Q: What does HSE06 ΔSCF on r2SCAN+rVV10 geometries give for an O atom (bonded to 2 Si of the surface) of reacted RuO4 (split into O2Ru (on Si) and 2 × O (on Si)) on Si(100)-(2×1), with one H on each dimer atom (coverage 0.85 per nm²) (remark: not checked against measurements; other products may be lower)?
A: The ΔEB(O 1s) relative to Ru-bonded O in RuO4 gas is -3.64 eV.

Task: estimate the r2SCAN+rVV10 with HSE06 band edges result for tin on the selenium site in gamma-InSe (R3m) (lattice site of multiplicity 3 and Wyckoff letter a, bonded to 3 In, bond lengths averaging 2.65 Å) (remark: a charge may not be stable).
Answer: (1-/2-) double acceptor level above the valence band 1.13 eV and (1-/2-) double acceptor level below the conduction band 0.03 eV